{"formula": "Al3IrNbTa", "sg": "No. 186", "xc": "PET-OMat-S (machine-learned potential)", "bulk modulus K [GPa]": 167}
{"formula": "NbGe", "sg": "No. 198", "xc": "PBEsol", "V/N [Å³ per atom]": 16.6}
{"formula": "SnAg2MgSe4", "sg": "No. 121", "case": "As replacing Se, 25% As-doped", "xc": "WC", "calculated ε(lowest unoccupied) − ε(highest occupied) [eV]": 0.000}
{"formula": "NbZnF6", "sg": "No. 149", "xc": "r2SCAN+D3(BJ)", "electronic density of states near the Fermi level (within about 0.4 eV) [states/eV per atom]": 0.959}
{"formula": "SnZrS4", "sg": "No. 31", "case": "freestanding sheet, 1-layer-thick film", "xc": "rev-vdW-DF2", "cleavage energy Ecl [J/m²]": 0.29}
{"formula": "LaSeCl", "sg": "No. 62", "case": "(100) surface, t_film = 7.5 Å", "xc": "PBEsol", "E_vac − E_CBM [eV]": 4.00}
{"formula": "La4SbSe2S", "sg": "No. 74", "xc": "HSE06", "electronic density of states near the Fermi level (within about 0.4 eV) [states/eV per atom]": 0.398}
{"formula": "CuBa2O3", "sg": "No. 71", "case": "Nb replacing Cu, 1 of 5 replaced", "xc": "vdW-DF3-opt2", "remark": "doubtful: it includes the strain energy of another functional's geometry", "ΔE_sub [eV]": -3.30}
{"formula": "Al4Ga3InSbAs7", "sg": "No. 1", "xc": "PBEsol", "V/N [Å³ per atom]": 24.2}
{"formula": "W6NbTa5", "sg": "No. 71", "case": "(001) surface, t_film = 13.6 Å", "xc": "LDA", "WF [eV]": 4.60}
{"formula": "TiHf2NbO8", "sg": "Cmmm", "case": "(010) surface, 10.2 Å film", "xc": "MACE-MPA-0 (machine-learned potential)", "E_surf [J/m²]": 0.72}
{"formula": "Mn5Si3-type Y5Si3", "case": "Hf replacing Y (8-fold site), 1 of 20 replaced", "xc": "r2SCAN+SOC", "ΔE_sub [eV]": 0.59}
{"formula": "AlTi2C", "sg": "No. 166", "xc": "optPBE-vdW", "electronic density of states near the Fermi level (within about 0.4 eV) [states/eV per atom]": 0.451}
{"formula": "Ni7GaAs2", "sg": "I4/mmm", "case": "(100) surface, 5.4 Å film", "xc": "r2SCAN+rVV10", "remark": "doubtful: the cells may differ in a second way, such as a distortion that only some of them made, so their differences needn't come from the stated change", "E_surf [J/m²]": 1.95}
{"formula": "TiIn2F6", "sg": "No. 12", "case": "(010) surface, t_film = 15.0 Å", "xc": "HSEsol", "E_vac − E_CBM [eV]": 4.23}
{"formula": "Rh4Ir5", "sg": "No. 139", "case": "(001) surface, t_film = 3.8 Å", "xc": "HSE06", "remark": "doubtful: it includes the strain energy of another functional's geometry", "E_surf [J/m²]": 3.00}
{"formula": "Ti4RuAg", "sg": "P4/mmm", "xc": "r2SCAN+D3(BJ)-ATM", "V/N [Å³ per atom]": 16.0}
{"formula": "ZnRh3W2", "sg": "No. 123", "case": "(110) surface, t_film = 5.9 Å", "xc": "PBEsol", "electronic density of states near the Fermi level (within about 0.2 eV) [states/eV per atom]": 0.829}
{"formula": "NaAsS2", "sg": "No. 9", "case": "P replacing S (4-fold site), 1 of 16 replaced", "xc": "r²SCAN", "lattice constant a [angstrom]": 12.71, "b-axis lattice constant [angstrom]": 5.745, "lattice parameter c [angstrom]": 5.637, "average of the 2 shortest interatomic distances from the doping site [angstrom]": 2.337, "relative change in volume per atom [%]": 0.504}
{"formula": "BaZn2Al", "sg": "R3m", "case": "(11-20) surface, 8.7 Å film", "xc": "HSE06", "remark": "doubtful: it includes the strain energy of another functional's geometry", "E_surf [J/m²]": 0.59}
{"formula": "TaYN2O", "sg": "No. 62", "xc": "r2SCAN+D3(BJ)-ATM", "ΔEf [eV/atom]": -2.25}
{"formula": "PtAg3", "sg": "C2/m", "case": "(010) surface, 7.1 Å film", "xc": "r²SCAN", "WF [eV]": 4.35}
{"formula": "Al6Au3Sr2", "sg": "No. 189", "xc": "PBEsol", "ΔEf [eV/atom]": -0.52}
{"formula": "Ga2Al2P3As", "sg": "Pm", "case": "neutral Ga interstitial, 32-atom cell, from the pure elements", "xc": "PBEsol", "remark": "doubtful", "E_f [eV]": 2.81}